Computed values

| crystal | space group | theory | modulus of elasticity in shear [GPa] | Young's modulus [GPa] |
|---|---|---|---|---|
| Ca2Ni3O8 | #12 | r2SCAN+rVV10 | 60 | 159 |